amorphous Hf–Si–Al–O–N (29.5 at.% Hf, 6.6 at.% Si, 2.7 at.% Al, 30.6 at.% O and 30.6 at.% N) | r2SCAN+rVV10 (remark: a learned potential made the glass) | Cahill-Pohl minimum thermal conductivity at 300 K: 0.98 W/(m K) | Cahill-Pohl minimum thermal conductivity at high temperature: 1.1 W/(m K) | longitudinal speed of sound: 5.16 km/s | transverse speed of sound: 2.74 km/s
amorphous Zn$_{15.4}$In$_{10.3}$Sn$_{9.4}$Mg$_{7.7}$O$_{57.3}$ | r2SCAN+rVV10 (remark: a learned potential made the glass) | Cahill-Pohl minimum thermal conductivity at 300 K: 0.95 W/(m K) | Cahill-Pohl minimum thermal conductivity at high temperature: 1.1 W/(m K) | longitudinal speed of sound: 5.12 km/s | transverse speed of sound: 2.62 km/s
amorphous Sn67Ga19Zn14 oxide | r2SCAN+rVV10 (remark: a learned potential made the glass) | Cahill-Pohl minimum thermal conductivity at 300 K: 1.0 W/(m K) | Cahill-Pohl minimum thermal conductivity at high temperature: 1.1 W/(m K) | longitudinal speed of sound: 5.36 km/s | transverse speed of sound: 2.76 km/s
amorphous SiC$_{1.231}$N$_{0.333}$ (ρ = 2.506 g/cm³) | r2SCAN+rVV10 (remark: a learned potential made the glass) | Cahill-Pohl minimum thermal conductivity at 300 K: 1.5 W/(m K) | Cahill-Pohl minimum thermal conductivity at high temperature: 2.2 W/(m K) | longitudinal speed of sound: 9.70 km/s | transverse speed of sound: 5.75 km/s